Computed values

gas-phase conversion of RuCl2(CO)3 to Ru(HCOO)Cl(CO)3 via protonolysis by HCOOH with release of HCl by ωB97X-D3(BJ) -> bond length r(Ru–Cl) (reactant 1, reacting bond) 2.31 Å, Ru–Cl Mayer bond order in the first reactant (reacting bond) 0.95, net charge on the Ru atom in reactant 1 by Hirshfeld partitioning 0.39 e, bond distance d(H–O) (reactant 2, reacting bond) 0.97 Å, MBO of the reacting H–O bond in reactant 2 0.95